{"compound": "LaAgSb", "space_group": "I41md", "method": "r2SCAN+rVV10+SOC", "theoretical band gap [eV]": 0.00}
{"compound": "Be1 Se1 Te1 Zn1", "space_group": "R3m", "method": "PBE0", "theoretical band gap [eV]": 3.12}
{"compound": "Al1 Co1 O3", "space_group": "R-3", "method": "r2SCAN meta-GGA", "remark": "doubtful: two programs disagree under PBEsol", "theoretical band gap [eV]": 2.15}
{"compound": "Al1 Cu1 Ti1", "space_group": "P4/nmm", "method": "HSE06 hybrid DFT", "theoretical band gap [eV]": 0.00}
{"compound": "Bi2ScAlO6", "space_group": "R3", "system": "+0.75% biaxial strain in the (0001) plane", "method": "HSE06 hybrid DFT", "theoretical band gap [eV]": 4.15}
{"compound": "C1 Ca1 N2", "space_group": "R-3m", "method": "HSE06 hybrid DFT", "theoretical band gap [eV]": 4.83}
{"compound": "Al1 B1 Be1", "space_group": "F-43m", "method": "r2SCAN meta-GGA", "theoretical band gap [eV]": 0.00}
{"compound": "As2 Mg2 Y1", "space_group": "P-3m1", "method": "PBEsol+SOC", "theoretical band gap [eV]": 0.00}
{"compound": "Mg1 N1 Zr2", "space_group": "C2/m", "method": "OFR2", "theoretical band gap [eV]": 0.00}
{"compound": "In1 Ni6 Ta1", "space_group": "P4/mmm", "method": "DFT (PBEsol)", "theoretical band gap [eV]": 0.00}
{"compound": "CaTl2I4", "space_group": "C2/m", "method": "HISS", "theoretical band gap [eV]": 3.35}
{"compound": "Be1 Se2 Zn1", "space_group": "Pmc2_1", "method": "MS1", "theoretical band gap [eV]": 2.89}